formula  symmetry  theory  remark  result
FrCsTiCl6  F-43m  PBEsol  doubtful  hole mass (harmonic mean over directions) 2.221 m_e
HfTiSi2S8  I-4m2  TASK  -  hole mass (harmonic mean over directions) 0.967 m_e
BaSrOsH6  F-43m  HISS  -  hole mass (harmonic mean over directions) 3.855 m_e; shear modulus (Hill average) 27.61 GPa; Young's modulus (Hill average) 70.34 GPa; highest zone-centre vibration of the computed cell 1903 cm⁻¹; energy of mixing from Ba2OsH6 and Sr2OsH6 in the Fm-3m structure 14.30 meV/atom; Poisson's ratio (Hill average) 0.274
BaSr2Hf3O9  P4/mmm  mBEEF  doubtful  hole mass (harmonic mean over directions) 1.395 m_e